Computed values

[revTPSS] LiAgRh₄ (space group #47): density of states within about 0.2 eV of the Fermi level = 1.148 states/eV per atom
[r2SCAN meta-GGA] CoHf₂N (space group #63), [010] axis strained uniaxially by -0.8%: density of states within about 0.2 eV of the Fermi level = 0.621 states/eV per atom, energy relative to the unstrained cell = 0.643 meV/atom, uniaxial stress, positive in tension = -1.975 GPa
[r2SCAN meta-GGA] Ba2Zn (space group I4/mcm): density of states within about 0.2 eV of the Fermi level = 0.980 states/eV per atom, Drude plasma energy (mean over directions) = 3.211 eV, Drude plasma energy (in the basal plane) = 3.070 eV, Drude plasma energy (along c) = 3.476 eV, resistivity times mean free path, ρλ (mean over directions) = 21.16 10⁻¹⁶ Ω m², resistivity times mean free path, ρλ (in the basal plane) = 22.51 10⁻¹⁶ Ω m²
[HISS] InSc₄C₂S (space group #187): density of states within about 0.2 eV of the Fermi level = 0.099 states/eV per atom
[r²SCAN+SOC] AlMoNb₂ (space group #40), lattice parameters set to W₂MoAl values: density of states within about 0.2 eV of the Fermi level = 1.038 states/eV per atom
[HSE06 hybrid DFT] TiCr2 (space group Fd-3m), -1.5% biaxial strain in the (001) plane: density of states within about 0.2 eV of the Fermi level = 0.332 states/eV per atom, energy relative to the unstrained cell = 5.173 meV/atom, mean in-plane stress, positive in tension = -4.661 GPa
[DFT-LDA] GeSn (space group Pmna): density of states within about 0.2 eV of the Fermi level = 0.074 states/eV per atom
[r2SCAN meta-GGA] InAl3NSb3 (space group R3m): density of states within about 0.2 eV of the Fermi level = 0.101 states/eV per atom
[r2SCAN meta-GGA] ScPd5Sb (space group P4/mmm): density of states within about 0.2 eV of the Fermi level = 0.212 states/eV per atom
[r2SCAN meta-GGA] Al₅TaTi₂ (space group #47): density of states within about 0.2 eV of the Fermi level = 0.379 states/eV per atom, shear modulus (Hill average) = 90.96 GPa, Young's modulus (Hill average) = 221.1 GPa, Poisson's ratio (Hill average) = 0.215, longitudinal speed of sound in a polycrystal = 6.828 km/s, transverse speed of sound in a polycrystal = 4.113 km/s
[rMS-RPBEl] VSb₄ (space group #15) (remark: doubtful: it relaxed to a cell whose proportions differ from the given one's by over 8%): density of states within about 0.2 eV of the Fermi level = 0.271 states/eV per atom, spin polarisation near the Fermi level = 31.52 %, largest spin moment on one atom = 2.336 μB
[DFT-LDA] SnPbSi (space group P3m1), on the lattice of SnGeSi: density of states within about 0.2 eV of the Fermi level = 0.134 states/eV per atom